First-principles data

| formula | space group | system | method | cubic forces at classical thermal displacements percent of harmonic | four phonon percent of heat carrying phonons scattering | tunnelling percent of conductivity |
|---|---|---|---|---|---|---|
| BiAgO$_2$ | P2$_1$/m | at a temperature of 300 K | r²SCAN+rVV10 | 18 | 9 | 4 |